DFT results

formula & symmetry & system & method & remark & result \\
\hline
orthorhombic Ba3Ag4Cd4 & Immm & - & r²SCAN & - & shear modulus of elasticity 10 GPa; tensile modulus 27 GPa \\
monoclinic HgAu2SnSe3S(11-1) slab & Cm & - & r2SCAN+rVV10 & - & surface formation energy 0.34 J/m2 \\
monoclinic Y2PdGe & P21/m & - & r2SCAN+rVV10 & - & ρ 6.51 g cm⁻³; energy relative to competing phases 9 meV atom⁻¹; cohesive energy per atom 5.28 eV per atom; electronic density of states at the Fermi level N(E_F) 0.17 per eV per atom \\
orthorhombic La2Cu5Ga3 & Ibam & - & r²SCAN & - & volume per atom 18.0 Å3/atom \\
Nb6IrAu & Pm-3 & (312) surface & r²SCAN & - & surface formation energy 2.60 J/m2 \\
tetragonal Zr3GeO8(001) slab & I-42m & - & r²SCAN & - & r²SCAN adsorption energy E_ads of molecularly adsorbed H2 -0.11 eV \\
TaRu2Pt & P4/mmm & (212) surface & r²SCAN & - & surface formation energy 2.88 J/m2 \\
rhombohedral LaGd15Bi16O48 & R3 & - & r²SCAN & the magnetic order is undecided & largest site-resolved magnetic moment 6.85 μ_B; magnetization 0.06 T; min(E_non-FM) − E_FM -3 meV per magnetic atom \\
SbAsSe3 & Pnma & (101) surface & r²SCAN & - & surface formation energy 0.14 J/m2 \\
Na3PO4 & Pmn21 & - & HSE06 & - & computed E_g^dir 5.83 eV \\
Ca3CoRhO6 & C2/c & (01-1) surface & r2SCAN+U & with the H2O split & ΔE_ads(H2O) at a metal/metalloid cation site -1.59 eV; cation-site adsorption energy of CO relative to that of H2O 1.25 eV \\
Cd3ZnS4 & P-43m & - & DD-RSH-CAM with spin-orbit coupling & - & computed band gap 2.94 eV \\
trigonal Sc3As2Se & P-3m1 & - & r2SCAN+rVV10 & - & shear modulus of elasticity 63 GPa; tensile modulus 153 GPa \\
monoclinic AlI3Cl6 & C2/c & - & r²SCAN & - & magnetization M 0.00 μB/atom \\
orthorhombic LaPt5Ge2(103) slab & Immm & - & r²SCAN & - & surface formation energy 1.13 J/m2 \\
orthorhombic sodium triniobate (NaNb3O8) & Ibam & neutral Nb monovacancy (VNb) & r²SCAN & - & total magnetic moment change ΔM upon vacancy formation 1 μ_B \\
orthorhombic Pd2Cu & Immm & - & r²SCAN & - & bulk modulus B 176 GPa \\
orthorhombic La3BO3N2 & Pnma & - & HSE06 & - & computed band gap 2.15 eV \\
tetragonal NiRhAs(111) slab & P4/nmm & - & r²SCAN & - & r²SCAN adsorption energy E_ads of molecularly adsorbed CO2 -0.12 eV \\
triclinic LaNi4Sb3O12 & P1 & - & r²SCAN & - & largest site-resolved magnetic moment 1.61 μ_B; magnetization 0.00 T; min(E_non-FM) − E_FM -59 meV per magnetic atom \\
monoclinic Zr8C2N3 & C2/m & - & r²SCAN & - & bulk modulus B 181 GPa \\
tetragonal AgMg2InTe4 & I-42m & - & G₀W₀@r2SCAN (with r2SCAN's spin-orbit coupling added) & - & computed minimum direct band gap (G0W0+SOC) 2.14 eV; computed G0W0+SOC direct–fundamental gap difference 0.00 eV \\
monoclinic Pb2MgUO6 & P21/c & - & derived from a search for surface states (r2SCAN) & may differ on a face or cut of like energy & fraction of the bulk semilocal band gap retained at the surface 100 % \\
cubic Hg27PS26 & F-43m & - & HSEsol & - & computed band gap 0.00 eV \\